First-principles data

beta-arsenic(III) telluride in R-3m, -0.8% biaxial strain parallel to (0001)
functional: BEEF-vdW
computed minimum vertical band gap: 0.373 eV
expt.: unstrained As2Te3 (monoclinic, C2/m): band gap 1.0 eV (0 K)

Na2O in Fm-3m
functional: PET-OMAD-S (machine-learned potential)
aggregate compressional wave velocity VP: 6.061 km/s
polycrystalline transverse sound velocity: 3.512 km/s
θD from the mean sound velocity: 479.4 K